inward diffusion of N at the Ru(10-11) surface, the most weakly bound atom of an adsorbed layer of 10.6 N atoms/nm² (7 per cell), with the others left on the surface, from its most stable site up to 2.15 Å deep to that 2.15 to 4.3 Å deep
functional: rev-vdW-DF2
remark: not checked against measurements
overall activation energy (no ZPE): 1.38 eV
ZPE correction to E<sub>a</sub>: -0.03 eV
pre-exp. factor (300 °C): 8.9e+12 s⁻¹

amorphous SiO2 with 4.1 OH per nm², etch step (*O)SiF3 + HF(g) + MeOH(g) → *OH + CH3OH(g) + SiF4(g) (HF breaking the last Si-O back bond, with MeOH as the proton's relay; once the site has reacted with 2 HF), at the Si that starts bonded to F at 1.56, F at 1.57, F at 1.57 and O at 1.60 Å, whose 1.60 Å bond breaks, 1.45 nm² cell
functional: HSE06-D3(BJ)//r2SCAN+rVV10 with a CCSD(T) cluster correction
remark: r2SCAN+rVV10 missed its lab check on barriers; a better way to the gas may need less; a higher saddle may lie on the way; a lower path may exist; one patch of a glass that a learned potential made; one site of one small amorphous model; the saddle covers only a later part of the step; the surface is metastable, as it has a lower form
largest forward energy span between any two states of the reaction profile, including desorption: 1.31 eV

Ge(111) with one H bonded to every outermost Ge atom, etch step (*Ge)SiH2(OH) + H(g) → *Ge• + SiH3(OH)(g) (H• breaking the last Si-Ge back bond, from the Si side), surface area of 1.25 nm² per cell
functional: HSE06-D3(BJ)//r2SCAN+rVV10
remark: this method missed its lab check on barriers; no saddle was found; semilocal DFT tends to lower or remove radicals' barriers
effective activation energy E<sub>a</sub>,eff (largest uphill climb from any state to a later one, desorption included): 0.35 eV

O migration (inward) at ScSi(010) (Sc termination), axes c < a < b, 1.7 O atoms/nm², from its most stable site up to 2.15 Å deep to that 2.15 to 4.3 Å deep
functional: RPBE on rescaled rev-vdW-DF2 geometries
remark: not checked against measurements; run without spin, though it may be magnetic
overall activation energy (no ZPE): 0.33 eV

α-Al<sub>2</sub>O<sub>3</sub>(0001) slab with a fluorinated surface holding 15.3 F per nm², ligand transfer F* + TaCl5 → Cl* + TaFCl4, which hands Cl to a top Al atom (originally bonded to 3 O and 3 F), surface area of 1.37 nm² per cell
functional: r2SCAN+rVV10
remark: this method missed its lab check on barriers; a lower path may exist; a surface atom is also pulled from its site; the product has a lower form
effective activation energy E<sub>a</sub>,eff (largest uphill climb from any state to a later one, desorption included): 2.92 eV